Computed values

Compound; System; Functional; Remark; ¹⁷O quadrupole coupling constant (C_Q) [MHz]; Quadrupolar asymmetry
amorphous InGaZnO4 (cooled at 270 K/ps); "O atom (bonded to 2 Ga and 1 Zn; 3.62 Å from the defect) at an O vacancy holding one H (charge -1; as H on metal; the missing O was bonded to 1 In and 3 Zn; nearest metals In at 1.6 Å, In at 1.8 Å, Zn at 2.0 Å, Zn at 3.6 Å and In at 3.9 Å)"; DFT (r2SCAN); "such values missed their lab check; a learned potential made the glass; metals trap two of the electrons, and in HSE06 such forms are almost never as stable as charge +1; includes a lasting rearrangement of the glass"; 3.73; 0.77